Simulation summary

Q: What does r²SCAN+D3(BJ) give for B2 LiMg (remark: doubtful: the cell and its end members may not have kept one structure)?
A: The mixing enthalpy (reference states: Li and Mg, both in space group Im-3m) is -69.57 meV per atom.